We ran vdW-DF2 on BaMnNiP2 [I-4m2] and found that its atomic volume is 19.9 Å³ per atom.